| Crystal | Symmetry | System | Theory | Remark | Highest Γ-point phonon frequency [cm^-1] | experimental value |
|---|---|---|---|---|---|---|
| Y₂AgF₈ | C2/m, monoclinic | - | PET-MAD-S 1.6 (machine-learned potential) | without LO-TO splitting | 485 | - |
| BaCu₂ | P6/mmm, hexagonal | keeping the BaAu₂ lattice | HSE06 | without LO-TO splitting | 102 | - |
| CoAlSb | F-43m, cubic | - | optPBE-vdW | without LO-TO splitting | 243 | - |
| Ti₃TaCN₃ | P4/mmm, tetragonal | - | PBEsol | without LO-TO splitting | 687 | - |
| TaFePtPd | I-4m2, tetragonal | (001) biaxial strain, ε = +1% | PET-OMat-S (machine-learned potential) | without LO-TO splitting | 187 | - |
| K2Na2MgZn3P4 | Fmm2 | +3% uniaxial strain along [100] | GAM | without LO-TO splitting | 322 | - |
| Ti₂Ni | I4/mmm, tetragonal | (001) biaxial strain, ε = +2.4% | HSE06 | without LO-TO splitting | 336 | - |
| L12 Pt₃Ag | - | +2% [110] uniaxial strain | EAM (force field) | without LO-TO splitting | 190 | - |
| AlGa₄N₅ | I4/m, tetragonal | - | r²SCAN | without LO-TO splitting | 627 | - |
| Ru₃InSiGe | I4/mmm, tetragonal | - | PBEsol | without LO-TO splitting | 339 | - |
| LaAuSO₂ | P2₁, monoclinic | (001) biaxial strain, ε = -1.2% | HSE06 | without LO-TO splitting | 623 | - |
| SrLaAu2P2 | P-3m1 | on the lattice of SrLaPt2P2 | PET-MAD-S 1.6 (machine-learned potential) | without LO-TO splitting | 277 | - |
| NaHgSbO4 | I-4 | - | r²SCAN | without LO-TO splitting | 719 | - |
| Hf₄ZnCu | P4/mmm, tetragonal | - | HSE06 | without LO-TO splitting | 173 | - |
| Ba2NiZn | R3m | - | PET-OMat-S (machine-learned potential) | without LO-TO splitting | 143 | - |
| elpasolite-type Cs₂NaAlF₆ | - | - | PET-OMat-S (machine-learned potential) | without LO-TO splitting | 498 | - |
| AgInS2 | P-4m2 | - | r²SCAN | without LO-TO splitting | 292 | - |
| Hf₃ZrGe₄Sb₄ | I4mm, tetragonal | at 1 gigapascals | PBEsol | without LO-TO splitting | 228 | - |
| V4GaSiC2 | P-6m2 | - | PET-OMat-S (machine-learned potential) | without LO-TO splitting | 680 | - |
| PbCd₃Se₂Te₂ | Cm, monoclinic | keeping the PbGe₃Se₂Te₂ lattice | PBEsol | without LO-TO splitting | 141 | - |
| B1 ZrC | - | (110) biaxial strain, ε = +3% | PBEsol | without LO-TO splitting | 438 | unstrained ZrC (Fm-3m): zone-centre TO phonon 13 THz (zone-centre optical mode, TO and LO not distinguished) |
| Mg4Se3O | P-43m | - | HSE06 | without LO-TO splitting | 408 | - |
| BePbSb₂ | I-42d, tetragonal | (100) biaxial strain, ε = -1% | PBEsol | without LO-TO splitting | 494 | - |
| NaCa₂PO | P4/mmm, tetragonal | - | MACE-MPA-0+D3(BJ) (machine-learned potential) | without LO-TO splitting | 521 | - |
| YAgS₂ | P-3m1, trigonal | - | r²SCAN | without LO-TO splitting | 280 | - |
| Pt4Si3Ge | Pm | -2% uniaxial strain along [001] | PET-MAD-S 1.6 (machine-learned potential) | without LO-TO splitting | 382 | - |
| InCdVBr₆ | P312, trigonal | keeping the InMnVBr₆ lattice | PBEsol | without LO-TO splitting | 247 | - |
| LaRh₂B₂C | I4/mmm, tetragonal | - | r²SCAN | without LO-TO splitting | 1210 | - |
| MgHgO₂ | R-3m, rhombohedral | - | LDA | without LO-TO splitting | 684 | - |
| ScFeB₂O₆ | R-3, rhombohedral | - | HSE06 | not the ground state; without LO-TO splitting | 1254 | - |
| TiCo3Zn2 | P4/mmm | - | PET-OMat-S (machine-learned potential) | without LO-TO splitting | 292 | - |
| YNi₄Ga | Cmmm, orthorhombic | - | HSE06 | without LO-TO splitting | 310 | - |